| formula | space group | case | functional | remark | result |
|---|---|---|---|---|---|
| Cs4CrTe4 | I-42m | (110) surface, 15.9 Å film | r²SCAN | - | surface energy 0.2 J/m² |
| Zr3NO(0001) surface | R-3 | 10.4 Å film | r²SCAN | - | mean nearest-neighbour (NN) spacing 2.178 Å; separation of the film's two opposite outermost atomic planes 9.689 Å; shortest interatomic distance 2.082 Å |
| ordered Ti4Al0.5Ga2.5 | C2/m | - | vdW-DF2 | - | density of states within about 0.4 eV of the Fermi energy 0.595 states/eV per atom |
| CdSnZnO3 | P21/m | - | GGA-PBEsol | - | CBM effective mass 0.44 m_0 |
| BaH2TeO2F4 | Pmn21 | (100) surface, 8.2 Å film | rMS-RPBEl | - | IP 6.8 eV |
| 2H-CuAlO2 | P63/mmc | Se dopant on an O site, 1 in 16 | r²SCAN | - | theoretical largest Eg near the Fermi energy 1.486 eV; theoretical HOMO-LUMO gap 1.486 eV |
| Zr6FeZn | C2/m | neutral Zn-on-Zr antisite (13-fold site), 32-atom cell | r²SCAN | - | average outward relaxation of the first-neighbor shell around the defect -0.052 Å; maximum host-atom displacement 0.210 Å |
| NbNi2Al | P4/mmm | Au dopant on a Ni site, 25% Au | r²SCAN | - | unit cell dimension a 2.819 Å; c lattice constant 6.946 Å; average distance from the dopant site to its 13 nearest neighbors 2.788 Å; ΔV/V (per-atom volumes) 7.428 % |
| Ti5P3 | P63/mcm | Ta dopant on a Ti site (5-fold site), 1 in 20 | vdW-DF-cx | doubtful: it includes the strain energy of another functional's geometry | substitution energy 0.8 eV |
| PdSnSe4 | - | neutral Sn monovacancy in a sheet, 36-atom cell, from the pure elements | PET-OMat-S+D3(BJ) (machine-learned potential) | - | E_f 3.8 eV |
| HgZnSe2 | I-42d | - | Stillinger-Weber (force field) | - | compression modulus 58 GPa |
| ordered TaAs0.4P0.6 | P-6m2 | neutral Ta monovacancy (site 3 of 3), 30-atom cell, from the pure elements | PET-MAD-S 1.6 (machine-learned potential) | - | E_f 2.3 eV |
| Ti2AlN MAX phase | - | Pt dopant on an Al site, 25% Pt | rMS-RPBEl | - | density of states within about 0.4 eV of the Fermi energy 0.463 states/eV per atom |
| PdCrO4(110) surface | I41md | 6.7 Å film | GGA-PBEsol | - | surface energy 0.5 J/m² |
| CaIrO3 | P6322 | Sb dopant on an Ir site, 1 in 6 | HSE | doubtful: it includes the strain energy of another functional's geometry | substitution energy -2.0 eV |
| NbPt3Ni8 | P3m1 | neutral Ni vacancy (site 1 of 4), 36-atom cell | BEEF-vdW | - | density of states within about 0.4 eV of the Fermi energy 1.305 states/eV per atom; spin polarization near EF -31.81 %; total spin moment ms of the cell 9.193 Bohr magnetons; highest spin moment of any atom 0.580 Bohr magnetons |
| AgTeI | C2/m | (100) surface, 10.9 Å film | HSE | - | theoretical minimum direct energy gap 0.972 eV |
| YSc2Al3N6 | P-3m1 | neutral Sc monovacancy, 48-atom cell | r²SCAN | - | average outward relaxation of the first-neighbor shell around the defect 0.107 Å; maximum host-atom displacement 0.126 Å |
| MoGe5N8 | Pm | middle pair | MS0 | doubtful: it includes the strain energy of another functional's geometry | pair interaction energy (negative = attractive) -0.264 eV |
| ordered Sn0.6Si0.4 | Cm | neutral Sn monovacancy (site 5 of 6), 30-atom cell, Si-rich | GGA-PBEsol | - | E_f 1.0 eV |
| TaW4Mo4 | I4/mmm | - | PET-OMat-S (machine-learned potential) | - | compression modulus 266 GPa |
| MnRe5Cd2Ge4 | Cmmm | - | r²SCAN | not the ground state | net magnetization 0.3 Bohr magnetons per atom |
| Ti2Pt2InSb | I-42d | neutral Ti-on-Pt antisite, 24-atom cell | r²SCAN | - | theoretical HOMO-LUMO gap 0.000 eV |
| Pb2AuI7 | P-1 | neutral Pb vacancy, 30-atom cell | PBE0 | doubtful | theoretical largest Eg near the Fermi energy 2.154 eV |